Compound	Space group	Method	Result
Mg4Nb2O9	P-3c1	Boltzmann equation in r²SCAN	off-diagonal fraction κOD/κL at 300 K (BTE, r2SCAN) 8.29 %; lattice thermal conductivity anisotropy ratio κ_max/κ_min at 300 K (BTE, r2SCAN) 1.05; lattice thermal conductivity along the least conductive direction at 300 K (BTE, r2SCAN) 7.41 W/(m K); r2SCAN Boltzmann-equation mean phonon linewidth relative to frequency at 300 K 1.77 %; r²SCAN-calculated mean κph at 300 K 7.53 W/(m K)
Cd1 Hg2 S1 Te2	#36	Boltzmann equation in r²SCAN+rVV10	off-diagonal fraction κOD/κL at 300 K (BTE, r2SCAN) 20.00 %; lattice thermal conductivity anisotropy ratio κ_max/κ_min at 300 K (BTE, r2SCAN) 1.24; lattice thermal conductivity along the least conductive direction at 300 K (BTE, r2SCAN) 0.40 W/(m K); r2SCAN Boltzmann-equation mean phonon linewidth relative to frequency at 300 K 7.10 %; average lattice thermal conductivity at 300 K from the Boltzmann transport equation with r2SCAN 0.44 W/(m K)